Computed values

Calculations on monoclinic GaAlIn2O6 (Pm) with PBE+D3(BJ) (remark: doubtful: it includes the strain energy of another functional's geometry) yield a GaAl3O6–GaIn3O6 mixing energy (Pm endmembers as reference) of 92.01 meV per atom.